r2SCAN+rVV10 run on cubic PrPt2(100)/cubic SrMnO3(100) interface finished: shortest interfacial contact distance = 2.25 Å, interface dipole potential = -2.30 eV
r2SCAN+rVV10 run on Nb(100) contact to 1L WSSe (S side down) (remark: the sheet didn't stay whole) finished: unrelaxed work of adhesion = 3.750 J m-2, interfacial spacing = 2.045 Å, contact work function = 3.634 eV, sheet-induced vacuum level shift = 0.412 eV
r2SCAN+rVV10 run on Pnma Sb2S3(100) on I41/a CaWO4(001) finished: work of separation (WoS) = 0.26 J m-2, shortest interfacial contact distance = 2.77 Å, interface dipole potential = -0.16 eV
r²SCAN run on substitutional La on the Ti site at the C49-TiSi2(010)/Si0.5Ge0.5(001) interface, 0.81 x 10^14 cm^-2 (remark: an idealized interface; this method failed its lab check) finished: segregation energy E_seg referenced to C49-TiSi2 bulk (negative = favors interface) = -3.86 eV, change in the conduction-band Schottky barrier with dopant segregation (doped − undoped) = 0.02 eV
r2SCAN+rVV10 run on Pt(001) on TiO2(100) (rutile structure) finished: interfacial separation = 1.53 Å
r²SCAN run on MoPt–Al2O3 interface (remark: a learned potential made the glass; this method failed a lab check: effective work function on HfO₂) finished: WF_eff = 4.650 eV
HSE06 + spin-orbit coupling run on In0.0625Ga0.9375As0.5P0.5/GaAs on GaAs(001) finished: conduction band offset (second layer relative to the first layer) = -0.196 eV, valence band offset (first layer relative to the second layer) = -0.162 eV, theoretical Eg(first layer) = 1.662 eV, theoretical Eg(second layer) = 1.304 eV
r2SCAN+rVV10 run on cubic CdSe(110)/tetragonal ZnSnSb2(110) (remark: not checked against measurements) finished: valence band offset (film relative to the substrate) = -1.33 eV, conduction band offset (film relative to the substrate) = -0.47 eV
r2SCAN+rVV10 run on orthorhombic Sc2S3(001)/tetragonal CuBSe2(101) interface finished: work of separation (WoS) = 0.68 J m-2, shortest interfacial contact distance = 2.17 Å, interface dipole potential = -0.18 eV
r2SCAN with HSE06 band edges run on largely disordered Re3Y–Al2O3 interface, with 2 O/nm² at the interface (remark: a learned potential made the glass; doubtful) finished: hole injection barrier = 4.807 eV
r2SCAN+rVV10 with HSE06 band edges run on tetragonal MgSb2O6(100)/orthorhombic KAs(001) finished: valence band offset (film relative to the substrate) = -3.07 eV, conduction band offset (film relative to the substrate) = -1.14 eV
r2SCAN+rVV10 run on Nb(110)/Si2N2O(010) (remark: this method failed its lab check) finished: interfacial cleavage energy = 2.81 J m-2, Wad (capped at 2γ_metal) = 2.81 J m-2, Young contact angle θY = 82 degrees